First-principles data

| formula | space group | system | functional | remark | formation energy [eV] |
|---|---|---|---|---|---|
| BiAu3Pd12 | P4/mmm | V(Au)[0] center (site 1 of 2), 32-atom cell, chemical potentials of the pure elements | DFT-r2SCAN | - | 1.69 |
| Ti2Mo2S5Se3 | P3m1 | neutral Mo vacancy (next to 3 S and 3 Se), 36-atom cell, from the pure elements | HSE06+D3(BJ) | doubtful: it includes the strain energy of another functional's geometry | 6.67 |
| AgCu7 | Cmmm | neutral Ag-on-Cu antisite (site 3 of 3), 32-atom cell, Cu-rich | DFT-r2SCAN | - | -0.05 |
| MnTi2Te6 | - | V(Te)[0] center (next to 1 Mn and 2 Ti) in a sheet, 27-atom cell, chemical potentials of the pure elements | PET-OMat-S (machine-learned potential) | - | 1.34 |
| PdZrSc2 | P4/mmm | Sc(Zr)[0] center, 32-atom cell, chemical potentials of the pure elements | vdW-DF3-opt2 | doubtful: it includes the strain energy of another functional's geometry | 0.08 |
| Bi2Sc3Se | C2/m | V(Bi)[0] center (site 3 of 3), 36-atom cell, chemical potentials of the pure elements | DFT (LDA) | doubtful: it includes the strain energy of another functional's geometry | 3.10 |
| PdO2F2 | P-1 | neutral O vacancy (site 1 of 2), 30-atom cell, from the pure elements | rVV10 | - | 1.12 |
| AuGa2Se4 | P-42m | neutral Au vacancy, 28-atom cell, from the pure elements | DFT-HSE06 | doubtful: it includes the strain energy of another functional's geometry | -1.16 |